Computed values

r²SCAN+rVV10 gives the reaction Ge2H6(g) → GeH3* + GeH3* (dissociative adsorption; the two halves go to facing atoms of two dimer rows) at whichever two nearby dimer atoms give the lowest path (bare Si and bare Si) on clean strained-Si (001) surface (2×1, −1.5% in-plane strain) (2.29 nm² cell) a Ge-Si distance at the transition state (a bond that the reaction forms, shorter of two) of 2.80 Å, a Ge-Si distance at the transition state (a bond that the reaction forms, longer of two) of 3.04 Å, a Ge-Ge distance at the transition state (a bond that the reaction breaks) of 2.58 Å and a lower bound on the transition state's imaginary frequency of 114 cm-1.